Computed values

1. Ta2CrGe3C6 (P3m1, no. 156), at the lattice parameters of Ta2TiGe3C6: HISS net magnetization 0.2 Bohr magnetons per atom
2. MnCo3Ga2 (P-3m1, no. 164), -1.2% strain applied along the [1-100] axis: r2SCAN meta-GGA net magnetization 0.8 Bohr magnetons per atom
3. Ni2GeO4 (Fd-3m, no. 227), -3% strain applied along the [110] axis: PBEsol+U net magnetization 0.6 Bohr magnetons per atom
4. BaMnOsO6 (P312, no. 149): HSE06 hybrid DFT (remark: doubtful) net magnetization 0.1 Bohr magnetons per atom